Computed values

At the HSE06 level, K2PdCd2Cl8 in C2/m, No. 12 shows a density of 3.294 g/cm³, a lattice constant b of 6.746 Å, a lattice constant c of 9.207 Å, a β of the conventional cell of 106.2 ° and a mean distance from Cd to its 2 nearest neighbours of 2.463 Å.
According to r²SCAN, the (010) surface of Ga2Al3P4As in Imm2 (5.8 Å film) has an ionization energy of 5.72 eV.
At the LDA level, Nb2VIr5 in Amm2, No. 38 shows a net moment of 0.00 μB/atom.
At the BEEF-vdW level, Pt substituting for V in ZnV2O4 in Fd-3m (1 in 8) (remark: not the ground state; doubtful: it includes the strain energy of another functional's geometry) shows a substitution energy of 5.87 eV.
At the mBEEF level, a neutral bismuth vacancy defect in AuNiBi2 in P-3m1, No. 164 (36-site supercell) (remark: doubtful) shows a density of states within about 0.4 eV of the Fermi level of 0.498 states/eV per atom.
According to HSE06, ZrFe2OsB2 in Cmmm has a net moment of 0.81 μB/atom.
According to TPSS, MgMoSe4 in P2/c (remark: doubtful: it includes the strain energy of another functional's geometry) has an energy of formation of -0.47 eV/atom.
At the r²SCAN level, Al substituting for Pt (next to 5 Ag and 3 Pt) in Sr2Pt5Ag5 in Pmmm (1 in 10) shows a substitution energy of -0.66 eV.
At the SG4 level, MgY2 in Cmcm, No. 63 shows a density of states within about 0.2 eV of the Fermi level of 1.170 states/eV per atom.
According to PBEsol, Y2PTe(11-20) in R-3m, No. 166 (film thickness 4.1 Å) has a work function of 3.13 eV.
According to r²SCAN, aluminum replacing copper in B2 PdCu (substitution level 1/16) has a substitution energy of -2.75 eV.
At the rVV10 level, an ultrathin sheet of Bi2S2Se in R-3m, No. 166 (2-layer-thick film) shows a cleavage energy of 0.38 J/m2.
According to LDA, the (010) surface of Ga6P5Sb in Cm (5.9 Å film) has a calculated band gap of 0.00 eV.
According to vdW-DF-cx, Co3CuAu4In4 in P2/m (remark: doubtful: it includes the strain energy of another functional's geometry) has an energy of mixing from CuAuIn and CoAuIn in the Imma structure of -5.252 meV/atom.
According to PBEsol, a neutral hydrogen interstitial in Sc3RhPd2Ga3 in P-62m, No. 189 (27-site supercell) has a density of states within about 0.4 eV of the Fermi level of 0.616 states/eV per atom.
At the HSE12s level, BaMgAg(001) in Pnma, No. 62 (film thickness 13.5 Å) shows a calculated band gap of 0.00 eV.